Computed values

1. Hf-Ag compound Hf₂Ag (I4/mmm, tetragonal): DFT (PBEsol) (remark: without LO-TO splitting) highest-frequency Γ mode without LO–TO splitting 161 1/cm
2. orthorhombic PbHfO₃ (Pbam, orthorhombic), ε_[010] = -1%, uniaxial: DFT (PBE) longest Hf–X distance (X = first-shell neighbor) 2.165 Å, mean transverse strain ε_trans 0.313 %
3. Sn₃Si₅ (tin silicide) (P4̄3m, cubic): DFT (PBEsol) hole effective mass mh* harmonically averaged over directions 0.158 mₑ, modulus of rigidity (Hill average) 41.88 GPa, Young's modulus (Voigt–Reuss–Hill average) 104.3 GPa, second-order elastic constant C11 108.7 GPa, second-order elastic constant C12 48.03 GPa
4. As1 Lu1 Se2 Te2 (P6̄m2, hexagonal): PBE+D3(BJ) formation energy per atom -0.5 eV/atom